First-principles data

With DFT-r2SCAN, we obtain for Bi substituting for Ti in MoSi2-type Ti2Pd (space group I4/mmm) (5.56% Bi) a density of states within about 0.4 eV of the Fermi level of 0.773 states/eV per atom.

Calculations on a neutral Si vacancy in Ti5Si3O (space group P63/mcm) (36-atom cell, from the pure elements) with DFT-HSE06 (remark: doubtful: it includes the strain energy of another functional's geometry) yield a formation energy of 3.68 eV.